DFT (LDA) run on LaYTe6 [No. 38], nanosheet, 2 layers thick finished: electron work function = 5.11 eV
PW91 run on BaZnOSe [No. 6] (remark: doubtful: it includes the strain energy of another functional's geometry) finished: E_f = -1.76 eV per atom